| formula | symmetry | case | functional | remark | volume [Å³ per atom] |
|---|---|---|---|---|---|
| In7Te | Fm-3m | +1.5% [110] uniaxial strain | vdW-DF3-opt1 | doubtful: the k-mesh, or the interpolation on it, may be too coarse | 27 |
| Ba2IrCuCd4 | Amm2 | - | r2SCAN meta-GGA | - | 26 |